- Ge4Te3S (R3m): PBEsol atomic volume 25.2 Å³ per atom
- orthorhombic TiVCo2Si2 (#31): MACE-MPA-0 (machine-learned potential) atomic volume 12.6 Å³ per atom
- cubic ordered Si0.5Ge0.5 (#225): PBE atomic volume 17.9 Å³ per atom
- orthorhombic Nb2VC3 (#71): PBE atomic volume 10.7 Å³ per atom